Compound & Space group & System & Theory & Remark & Substitution energy [eV] \\
\hline
cubic aluminum nitride & No. 225 & Zn substituting for Al, 1 in 16 & BEEF-vdW & doubtful: it includes the strain energy of another functional's geometry & 4.63 \\
tetragonal lanthanum niobate & - & Zn substituting for Nb, 1 in 10 & r2SCAN meta-GGA & - & 11.56 \\
M'-gadolinium tantalate & - & Ge substituting for Ta, 1 in 4 & DFT (PBEsol) & - & 6.47 \\
monoclinic Ta5Nb2MoC8 & No. 12 & Sc substituting for Ta (site 1 of 4), 1 in 10 & DFT-LDA & doubtful: it includes the strain energy of another functional's geometry & -0.91 \\